Simulation summary

Task: estimate the BLYP result for NbW3 (Immm).
Answer: DOS within ~0.4 eV of E_F 0.432 states/eV per atom

Task: estimate the GGA-PBEsol result for V2NiCu (P4/mmm).
Answer: DOS within ~0.4 eV of E_F 1.025 states/eV per atom

Q: What does HISS give for neutral antisite Ba on the As sublattice (BaAs) in Ba2As (Fm-3m) (24-atom host supercell)?
A: The DOS within ~0.4 eV of E_F is 0.506 states/eV per atom.

Q: What does GGA-PBEsol give for WFePd6 (P4/mmm)?
A: The DOS within ~0.4 eV of E_F is 0.926 states/eV per atom, the spin polarisation near the Fermi level is -48.57 % and the highest spin moment of any atom is 3.338 μ_B.